Computed values

At the r2SCAN level, alpha-cristobalite silica [#92] shows a ΔE_f of -3.0 eV atom⁻¹. In experiments on it, the formation enthalpy is -909.5 kJ/mol, or -3.142 eV/atom (α-cristobalite, 298 K).
At the PBE level, NiCo5Pd2 [P3m1] (+3% biaxial strain in the (0001) plane, other dimensions held) shows a DOS near E_F (about ±0.2 eV) of 1.002 states/eV per atom, a spin polarisation near the Fermi level of -63.63 % and a largest atomic spin magnetic moment of 1.803 μB.